Simulation summary

Q: What does LDA give for MoSSe (P63mc)?
A: The heat of formation is -0.9 eV per atom.

Task: estimate the PBE result for tetragonal LiTaO<sub>3</sub> (#127).
Answer: relative total energy (Pnma phase taken as zero) -17.65 meV/atom

Q: What does PET-OMat-S (machine-learned potential) give for rhombohedral Ba<sub>2</sub>LaIrO<sub>6</sub> (#148) (+2.4% biaxial strain in the (0001) plane)?
A: The total energy per atom referenced to zero strain is 9.919 meV/atom and the mean in-plane normal stress in the tension-positive convention is 4.063 GPa.

Q: What does r2SCAN give for hexagonal MnNBr (#187) (on the lattice of ReNBr)?
A: The net magnetization is 1.2 μB per atom.

Q: What does PBE give for monoclinic Ge<sub>3</sub>Si<sub>3</sub>N<sub>8</sub> (#5) (+1.2% biaxial strain in the (010) plane)?
A: The total energy per atom referenced to zero strain is 2.869 meV/atom and the mean in-plane normal stress in the tension-positive convention is 3.732 GPa.

Task: estimate the PBE result for orthorhombic InF<sub>3</sub> (#62) (on the lattice of BiF3).
Answer: m<sub>e</sub>* 0.44 m0

Task: estimate the SevenNet-l3i5 (machine-learned potential) result for tetragonal Ca<sub>2</sub>ZrTiO<sub>6</sub> (#123).
Answer: single-crystal elastic constant C44 69.11 GPa, Poisson's ratio (Voigt–Reuss–Hill average) 0.278, longitudinal acoustic velocity (polycrystalline average) 8.403 km s⁻¹, polycrystalline shear wave velocity 4.660 km s⁻¹ and θ<sub>D</sub> from the mean sound velocity 655.8 K

Q: What does r2SCAN give for orthorhombic Ti<sub>2</sub>CN (#65) (+3.6% shear strain between [001] and [100])?
A: The mean NN distance is 2.126 Å, the shortest N nearest-neighbour distance is 2.129 Å and the largest N–ligand distance in the first coordination shell is 2.173 Å.